formula & space group & case & functional & result \\
\hline
ScGdRb2O4 & P2/c & - & r2SCAN+rVV10 & atomic volume 15.9 Å³ per atom \\
Al4ScY3O12 & Pm & (100) slab & r2SCAN & surface energy per unit area 1.70 J/m^2 \\
CZTS & I-42m & - & r2SCAN+rVV10 & shear modulus 31 GPa; elastic modulus 83 GPa \\
CaC2-type strontium carbide & - & - & r2SCAN & conduction-band density of states effective mass 0.89 m₀; DOS effective mass md* for holes 5.07 m₀; closest approach in energy of the next band to the lowest conduction band in the vicinity of the CBM 4.32 eV; lightest principal electron mass 0.36 m₀; electron effective mass in the heaviest direction 0.58 m₀; splitting between the spin-up and spin-down conduction band minima 0.00 eV \\
FeCoSn2 & P2/m & (010) surface & r2SCAN & adsorption energy E_ads of H at the r2SCAN level -0.72 eV; adsorption energy E_ads of O at the r2SCAN level -0.35 eV; hydrogen adsorption energy minus oxygen adsorption energy with the r2SCAN meta-GGA functional -0.37 eV \\
MoSi2N4 & R3m & (0001) slab & r2SCAN+rVV10 & surface energy per unit area 0.21 J/m^2 \\
Al8Cr3Te16 & P-3m1 & (0001) surface & r2SCAN+rVV10 & WF 3.76 eV \\
PtReNb2B5 & P-3m1 & (10-17) slab & r2SCAN & surface energy per unit area 1.77 J/m^2 \\